Calculated properties

- LiBa2CuAs2 (space group P-6m2): N12 isotropic shear modulus μ (Hill approximation) 30.82 GPa, polycrystalline Young's modulus (Hill) 75.01 GPa, elastic stiffness constant C11 90.09 GPa, elastic stiffness constant C12 22.64 GPa, elastic stiffness constant C13 26.19 GPa
- HfTi3C2N2 (space group R-3m): PET-OMat-S (machine-learned potential) isotropic shear modulus μ (Hill approximation) 169.6 GPa, polycrystalline Young's modulus (Hill) 415.1 GPa, elastic stiffness constant C11 479.6 GPa, elastic stiffness constant C12 139.8 GPa, elastic stiffness constant C13 139.6 GPa, elastic stiffness constant C33 459.2 GPa
- In2Ga3Al3Sb8 (space group P3m1): PET-OMat-S (machine-learned potential) isotropic shear modulus μ (Hill approximation) 23.30 GPa, polycrystalline Young's modulus (Hill) 59.13 GPa, elastic stiffness constant C11 75.42 GPa, elastic stiffness constant C12 30.18 GPa, elastic stiffness constant C13 20.88 GPa, elastic stiffness constant C33 89.27 GPa
- LiS (space group P6_3/mmc): PBEsol isotropic shear modulus μ (Hill approximation) 21.45 GPa, polycrystalline Young's modulus (Hill) 54.37 GPa, elastic stiffness constant C11 74.51 GPa, elastic stiffness constant C12 33.33 GPa, elastic stiffness constant C13 6.77 GPa
- Cs2Ag2HfS4 (space group C222): PET-MAD-S 1.6 (machine-learned potential) isotropic shear modulus μ (Hill approximation) 13.65 GPa, polycrystalline Young's modulus (Hill) 34.61 GPa, Poisson's ratio (Hill) 0.267, longitudinal sound speed in the polycrystalline material 2.942 km s⁻¹, transverse acoustic velocity vT in polycrystalline form 1.658 km s⁻¹, θD from elastic constants 178.1 K
- ZrTaV2O6 (space group R3): MACE-MPA-0 (machine-learned potential) isotropic shear modulus μ (Hill approximation) 50.31 GPa, polycrystalline Young's modulus (Hill) 137.8 GPa, elastic stiffness constant C11 243.3 GPa, elastic stiffness constant C12 151.6 GPa, elastic stiffness constant C13 147.1 GPa, elastic stiffness constant C33 209.5 GPa
- Bi2SSe2 (space group R3m): r²SCAN+D3(BJ) isotropic shear modulus μ (Hill approximation) 21.04 GPa, polycrystalline Young's modulus (Hill) 52.53 GPa, elastic stiffness constant C11 88.33 GPa, elastic stiffness constant C12 26.21 GPa, elastic stiffness constant C13 19.57 GPa
- Ir7Cd (space group Fm-3m), on the lattice of Ir7Ga: PBEsol isotropic shear modulus μ (Hill approximation) 194.5 GPa, polycrystalline Young's modulus (Hill) 500.6 GPa, elastic stiffness constant C11 567.5 GPa, elastic stiffness constant C12 302.9 GPa, elastic stiffness constant C44 251.9 GPa, Poisson's ratio (Hill) 0.287
- VCu5 (space group Cmmm): PET-OMat-S (machine-learned potential) isotropic shear modulus μ (Hill approximation) 43.91 GPa, polycrystalline Young's modulus (Hill) 118.8 GPa, Poisson's ratio (Hill) 0.352, longitudinal sound speed in the polycrystalline material 4.823 km s⁻¹, transverse acoustic velocity vT in polycrystalline form 2.302 km s⁻¹, θD from elastic constants 333.8 K
- CaAl2Bi2 (space group P6_3/mmc), in the CaIn2Bi2 lattice: r2SCAN isotropic shear modulus μ (Hill approximation) 20.65 GPa, polycrystalline Young's modulus (Hill) 48.12 GPa, elastic stiffness constant C11 55.61 GPa, elastic stiffness constant C12 10.54 GPa, elastic stiffness constant C13 8.22 GPa, elastic stiffness constant C33 50.57 GPa
- simple cubic BaBiO3, at a pressure of 2 GPa: PET-OMAD-S (machine-learned potential) isotropic shear modulus μ (Hill approximation) 60.81 GPa, polycrystalline Young's modulus (Hill) 156.5 GPa, elastic stiffness constant C11 247.3 GPa, elastic stiffness constant C12 59.61 GPa, elastic stiffness constant C44 45.16 GPa, Poisson's ratio (Hill) 0.287
- LaCdPS (space group R-3m), in the LaZnPS lattice: r2SCAN isotropic shear modulus μ (Hill approximation) 31.59 GPa, polycrystalline Young's modulus (Hill) 84.38 GPa, elastic stiffness constant C11 132.8 GPa, elastic stiffness constant C12 78.50 GPa, elastic stiffness constant C13 61.52 GPa
- MnRhCu6 (space group Fmmm): MACE-MPA-0 (machine-learned potential) isotropic shear modulus μ (Hill approximation) 53.25 GPa, polycrystalline Young's modulus (Hill) 141.9 GPa, Poisson's ratio (Hill) 0.332, longitudinal sound speed in the polycrystalline material 4.901 km s⁻¹, transverse acoustic velocity vT in polycrystalline form 2.457 km s⁻¹, θD from elastic constants 351.8 K
- Ag7Cu3 (space group C2/m): MACE-MPA-0 (machine-learned potential) isotropic shear modulus μ (Hill approximation) 27.75 GPa, polycrystalline Young's modulus (Hill) 75.55 GPa, Poisson's ratio (Hill) 0.361, longitudinal sound speed in the polycrystalline material 3.638 km s⁻¹, transverse acoustic velocity vT in polycrystalline form 1.696 km s⁻¹, θD from elastic constants 224.4 K
- MnFe3 (space group P6_3/mmc): PET-OMat-S (machine-learned potential) isotropic shear modulus μ (Hill approximation) 141.6 GPa, polycrystalline Young's modulus (Hill) 334.9 GPa, elastic stiffness constant C11 386.7 GPa, elastic stiffness constant C12 98.24 GPa, elastic stiffness constant C13 55.24 GPa, elastic stiffness constant C33 392.9 GPa
- Hf3Pd2Sn3 (space group P-62m): PET-MAD-S 1.6 (machine-learned potential) isotropic shear modulus μ (Hill approximation) 52.23 GPa, polycrystalline Young's modulus (Hill) 135.6 GPa, elastic stiffness constant C11 182.4 GPa, elastic stiffness constant C12 68.02 GPa, elastic stiffness constant C13 85.78 GPa, elastic stiffness constant C33 165.0 GPa
- NiAu6Al (space group P4/mmm): MACE-MPA-0 (machine-learned potential) isotropic shear modulus μ (Hill approximation) 24.36 GPa, polycrystalline Young's modulus (Hill) 68.95 GPa, elastic stiffness constant C11 160.8 GPa, elastic stiffness constant C12 120.3 GPa, elastic stiffness constant C13 125.0 GPa, elastic stiffness constant C33 157.3 GPa
- Cu2HgSnTe4 (space group Ama2): SevenNet-l3i5 (machine-learned potential) isotropic shear modulus μ (Hill approximation) 13.89 GPa, polycrystalline Young's modulus (Hill) 37.46 GPa, highest phonon frequency at q = 0 for the cell used in the calculation 167.5 cm⁻¹, total-energy difference E − E(ordered I-42m) 12.78 meV per atom, Poisson's ratio (Hill) 0.349, longitudinal sound speed in the polycrystalline material 3.059 km s⁻¹
- Ti2Ir (space group Fd-3m): SevenNet-l3i5 (machine-learned potential) isotropic shear modulus μ (Hill approximation) 29.32 GPa, polycrystalline Young's modulus (Hill) 83.50 GPa, elastic stiffness constant C11 230.4 GPa, elastic stiffness constant C12 159.2 GPa, elastic stiffness constant C44 25.74 GPa, Poisson's ratio (Hill) 0.424
- RbPb2F5 (space group I4/mmm): vdW-DF3-opt2 isotropic shear modulus μ (Hill approximation) 15.69 GPa, polycrystalline Young's modulus (Hill) 40.23 GPa, elastic stiffness constant C11 94.52 GPa, elastic stiffness constant C12 34.87 GPa, elastic stiffness constant C13 7.88 GPa
- NbMoCo8Al2 (space group P3m1): SevenNet-l3i5 (machine-learned potential) isotropic shear modulus μ (Hill approximation) 52.71 GPa, polycrystalline Young's modulus (Hill) 144.1 GPa, elastic stiffness constant C11 286.1 GPa, elastic stiffness constant C12 139.1 GPa, elastic stiffness constant C13 127.2 GPa, elastic stiffness constant C33 272.9 GPa
- UGeO4 (space group I4_1/amd): SevenNet-l3i5 (machine-learned potential) isotropic shear modulus μ (Hill approximation) 51.56 GPa, polycrystalline Young's modulus (Hill) 138.7 GPa, elastic stiffness constant C11 241.4 GPa, elastic stiffness constant C12 67.34 GPa, elastic stiffness constant C13 113.0 GPa, elastic stiffness constant C33 290.7 GPa
- SmScP2 (space group R-3m): MACE-MPA-0 (machine-learned potential) isotropic shear modulus μ (Hill approximation) 62.93 GPa, polycrystalline Young's modulus (Hill) 152.8 GPa, elastic stiffness constant C11 170.2 GPa, elastic stiffness constant C12 43.85 GPa, elastic stiffness constant C13 53.46 GPa, elastic stiffness constant C33 160.6 GPa
- TiNi3 (space group P2_1/m): PET-OMat-S (machine-learned potential) isotropic shear modulus μ (Hill approximation) 76.57 GPa, polycrystalline Young's modulus (Hill) 202.2 GPa, relative total energy (I4/mmm phase taken as zero) -3.80 meV per atom, Poisson's ratio (Hill) 0.320, longitudinal sound speed in the polycrystalline material 6.048 km s⁻¹, transverse acoustic velocity vT in polycrystalline form 3.110 km s⁻¹